compound, method, remark, "impurity formation energy E_form for Sn in place of Si, relative to the elemental solids α-Sn and Si [eV]", segregation energy E_seg with respect to the same type of site at a depth of 4.1 Å (negative if this site is favoured) [eV]
tin incorporated at one Si lattice site 0.4 Å beneath the NbSi₂(10-12) surface (Si-terminated), BEEF-vdW on rescaled rev-vdW-DF2 geometries, the same calculation in rev-vdW-DF2 missed its lab check on pure metals, -0.21, -1.86